Calculated properties

Compound  Symmetry  Case  Functional  Remark  Result
InN  P6_3mc  threading edge (a-type) dislocation, 1/3⟨11-20⟩(1-100) slip system, dislocation line along [0001], lowest-energy core configuration found, dipole supercell with cores 19 Å apart  DFT (r2SCAN)  not checked against measurements  minimum bond angle at the core 84 degrees; upper limit of the bond-angle range at the core 143 degrees; minimum relative change in atomic Voronoi volume at the dislocation core, relative to bulk -15.4 %; max. ΔV/V_bulk of the atomic Voronoi cells at the core 18.4 %
BN  F-43m  30° Shockley partial, Burgers vector 1/6⟨112⟩, line along ⟨110⟩, glide plane (111), core structure: shuffle set, without the glide set's core column, dipole array with cores 12 Å apart  DFT (r2SCAN)  not checked against measurements  lower end of the bond-angle range at the B core 102 degrees; largest bond angle in the B core 118 degrees; lowest Voronoi volume change per atom with respect to the bulk, B core -4.3 %; max. ΔV/V_bulk of the atomic Voronoi cells at the B core 29.9 %
BAs  F-43m  90° Shockley partial, Burgers vector 1/6⟨112⟩, line along ⟨110⟩, glide plane (111), core structure: glide set, with the double-period reconstruction, dipole array with cores 17 Å apart  DFT (r2SCAN)  not checked against measurements  lower end of the bond-angle range at the As core 94 degrees; largest bond angle in the As core 134 degrees; lowest Voronoi volume change per atom with respect to the bulk, As core -6.0 %; max. ΔV/V_bulk of the atomic Voronoi cells at the As core 12.9 %
SiC  P6_3mc  Frank partial of vacancy type, 4H, Burgers vector b = 1/4[0001], dislocation line ∥ ⟨11-20⟩, (0001) fault plane, most stable core found, periodic dipole array, core–core distance 16 Å  DFT (r2SCAN)  not checked against measurements  lower end of the bond-angle range at the C core 91 degrees; largest bond angle in the C core 130 degrees; lowest Voronoi volume change per atom with respect to the bulk, C core -14.0 %; max. ΔV/V_bulk of the atomic Voronoi cells at the C core 12.5 %
BP  F-43m  Frank partial of interstitial type, (111) stacking fault bounded by 1/3⟨111⟩ partials running along ⟨110⟩, minimum-energy core found, arrayed dipoles with a core-to-core spacing of 16 Å  DFT (r2SCAN)  not checked against measurements; the cell has little or no gap, so it may not be converged  lower end of the bond-angle range at the B core 82 degrees; largest bond angle in the B core 140 degrees
InAs  F-43m  Lomer edge dislocation, Burgers vector 1/2⟨110⟩, line along ⟨110⟩, glide plane (001), core structure: 5/7 ring, dipole array with cores 21 Å apart  DFT (r2SCAN)  not checked against measurements; the cell has little or no gap, so it may not be converged; the crystal between the cell's cores is strongly sheared  lower end of the bond-angle range at the As core 93 degrees; largest bond angle in the As core 127 degrees
GaAs  F-43m  30° Shockley partial, Burgers vector 1/6⟨112⟩, line along ⟨110⟩, glide plane (111), core structure: glide set, with its core atoms paired along the line, dipole array with cores 19 Å apart  DFT (r2SCAN)  not checked against measurements  lower end of the bond-angle range at the Ga core 88 degrees; largest bond angle in the Ga core 129 degrees; lowest Voronoi volume change per atom with respect to the bulk, Ga core -4.7 %; max. ΔV/V_bulk of the atomic Voronoi cells at the Ga core 9.1 %
CdTe  F-43m  Lomer edge dislocation, b = 1/2⟨110⟩, line direction ⟨110⟩, slip plane (001), lowest-energy core found, periodic dislocation dipole, core separation 23 Å  DFT (r2SCAN)  not checked against measurements; the cell has little or no gap, so it may not be converged; microscopy shows another core structure; the crystal between the cell's cores is strongly sheared  lower end of the bond-angle range at the Cd core 81 degrees; largest bond angle in the Cd core 142 degrees